Zn2SSe in P3m1, +3% biaxial strain in the (11-20) plane, other dimensions held
functional: DFT-PBEsol
calculated minimum vertical band gap: 1.056 eV

Mo1 S4 W1, isolated sheet, uniaxially strained in-plane by +2%, normal to a shortest lattice vector
functional: HSE03
ionization potential: 6.13 eV

Cs3Bi in Fm-3m, on the lattice of Cs3Sb
functional: WC
harmonic mean of the directional hole effective masses: 0.636 mₑ

Hf3 P2 S3 in P-62m
functional: PET-MAD-S 1.6 (machine-learned potential)
cell volume per atom: 19.4 Å^3/atom